vdW-DF-cx run on AuCu4Sn3 (Pmm2), Zn substituting for Au, 1 in 4 finished: DOS near EF (about ±0.4 eV) = 0.383 states/eV per atom
r2SCAN run on ζ′-Au₅Sn, Mn incorporated on the Au sublattice (next to 9 Au and 3 Sn), 1 out of 20 finished: substitutional energy = -0.58 eV
HSE06 run on BaCuAsS₄ (I4̄, #82), Se incorporated on the S sublattice, with 6.25% selenium finished: calculated largest spacing between adjacent energy levels near the Fermi level = 2.372 eV, calculated energy gap between occupied and unoccupied states = 2.372 eV
PET-OMat-S+D3(BJ) (machine-learned potential) run on Hf₂ZrTiSe₈ (P1, #1), Cl incorporated on the Se sublattice (site 4 of 8), 1 out of 16 finished: substitutional energy = -0.93 eV
HSE06 run on Zr₅Sb₃ (P6₃/mcm, #193) finished: DOS near EF (about ±0.4 eV) = 0.698 states/eV per atom
r2SCAN+SOC run on TiNb₂Ru₃ (P3̄m1, #164), (101̄0)-oriented surface, film thickness 7.6 Å finished: work function = 3.86 eV
r2SCAN run on MoPt2-type WPt₂, Ca incorporated on the Pt sublattice, with 25% calcium finished: lattice parameter a = 2.724 Å, lattice constant b = 4.176 Å, c-axis length = 8.809 Å, mean dopant–neighbour distance over the 12 closest atoms = 2.914 Å, per-atom volume change ΔV/V0 = 10.14 %
HSEsol+SOC run on SrNiH6 (R-3m) finished: calculated energy band gap = 2.91 eV
r2SCAN+rVV10 run on MgPd₃P (P2₁/m, #11), (010)-oriented surface, film thickness 7.8 Å finished: DOS near EF (about ±0.2 eV) = 0.508 states/eV per atom
r2SCAN+D4 run on Cs₃Li₂Br₅ (Imm2, #44) finished: calculated largest spacing between adjacent energy levels near the Fermi level = 5.122 eV, calculated energy gap between occupied and unoccupied states = 5.122 eV
vdW-DF3-opt1 run on Sc₃NO₃ (P2₁/m, #11), H incorporated on the O sublattice (site 3 of 3), 1 out of 12 finished: calculated largest spacing between adjacent energy levels near the Fermi level = 1.370 eV, calculated energy gap between occupied and unoccupied states = 0.000 eV
BLYP run on Pt2B (P63/mmc), Ir substituting for Pt, 1 in 16 finished: DOS near EF (about ±0.4 eV) = 0.504 states/eV per atom
HSE06+D3 run on In₅GaSe₃S₃ (Cm, #8), nanosheet, 2L finished: energy of cleavage = 0.19 J m⁻²
r2SCAN+rVV10 run on Au6CuSn12 (R-3), (10-11) surface, 7.7 Å film finished: surface formation energy = 0.74 J m⁻²
PBEsol run on TiCo (P4/mmm, #123) finished: net magnetic moment μ = 0.36 μB/atom
PBEsol run on W₃Mo₂Ni (Amm2, #38) finished: incompressibility = 285 GPa
HSE06 run on In₃Bi₃TeSe₅ (Cm, #8) finished: calculated energy band gap = 1.01 eV
AM05 run on MgSc₂GeO₆ (R3, #146), Sb incorporated on the Ge sublattice, with 14.3% antimony finished: calculated largest spacing between adjacent energy levels near the Fermi level = 2.798 eV, calculated energy gap between occupied and unoccupied states = 0.250 eV
vdW-DF2 run on Ba3P2O8 (R-3m), Sc substituting for Ba (6-fold site), 16.7% Sc finished: net magnetic moment of the simulation cell (spin only) = 1 μB
PBEsol run on FeCoAl (P3m1, #156), neutral missing Fe atom (14-fold site), 36 atoms/cell finished: DOS near EF (about ±0.4 eV) = 0.766 states/eV per atom, spin polarization near the Fermi level = 2.46 %, net magnetic moment of the simulation cell (spin only) = 25.05 μB, max. atomic spin moment ms = 2.534 μB
LDA run on BaOsF₆ (R3̄m, #166), Sr incorporated on the Ba sublattice, 1 out of 4 finished: net magnetic moment of the simulation cell (spin only) = 8 μB, max. atomic spin moment ms = 1.534 μB
PBEsol run on Cr₅Al (P4/mmm, #123) (remark: doubtful) finished: DOS near EF (about ±0.2 eV) = 0.530 states/eV per atom, spin polarization near the Fermi level = -11.64 %, arithmetic mean of the Voigt and Reuss shear moduli = 120.3 GPa, Hill Young's modulus EH = 297.0 GPa, elastic tensor component C11 = 382.5 GPa, elastic tensor component C12 = 72.68 GPa
HSE06 run on PbHfO3 (R-3c) finished: enthalpy of formation = -2.66 eV atom⁻¹
PBEsol run on NaRhF₆ (Fm3̄m, #225), O incorporated on the F sublattice, with 16.7% oxygen (remark: doubtful: the smearing may have much effect on the result) finished: net magnetic moment of the simulation cell (spin only) = 2.868 μB, max. atomic spin moment ms = 1.080 μB